Simulation summary

A random alloy of V2O4.875Te0.125 [Pmmn] was studied in r2SCAN+rVV10 (remark: The cell didn't keep the structure that is given, since its atoms moved up to 2.7 Å from their sites, so its values are those of a distorted form), where its mean sizes of spin moments in atomic spheres (V) equals 0.30 μB.
a Hf3TiN2(001) slab [Amm2] (Ti-terminated, with N beneath) was studied in r2SCAN, where its work function equals 3.6 eV.
A complex of a Ta dopant on a Zr site and a native O interstitial in monoclinic ZrO2 was studied in r2SCAN, where its metastable transition level above valence band (0/-1) equals 1.16 eV.
Within r2SCAN+rVV10, a CuInTeS(11-1) slab [Cc] (Cu-terminated, with Te beneath, from the bulk band edges) is found to have an ionization potential of 5.1 eV.
A self-trapped hole in CaSnF6 [R-3] was studied in r2SCAN, where its trapping energy equals 1.93 eV, its level above valence band equals 4.43 eV, its distortion energy equals 2.50 eV and its hopping barrier equals 0.37 eV.
Within r2SCAN, a Hf2(CN2)N2(10-10) slab [P-3m1] (terminated by half a plane of CN2, with HfN beneath) is found to have an empty surface states below conduction bottom of 0.68 eV and a tensile surface stress averaged over directions of 1.2 N/m.
Within r2SCAN+rVV10 with HSE06 band edges, Ge on P's site in black P [Cmce] (in the growth that favours it most) is found to have a formation energy with Fermi level at valence band top (charge 0) of 0.64 eV and a formation energy with Fermi level at valence band top (charge -1) of 0.66 eV.
Within r2SCAN+rVV10 with HSE06 band edges, a native Bi interstitial in Al2BiSb [I-42d] (remark: further charges may be stable) is found to have a transition level above valence band (+3/+2) of 0.22 eV, a transition level below conduction band (+3/+2) of 1.04 eV, a transition level above valence band (+2/+1) of 0.24 eV, a transition level below conduction band (+2/+1) of 1.02 eV, a transition level above valence band (+1/0) of 0.50 eV and a transition level below conduction band (+1/0) of 0.77 eV.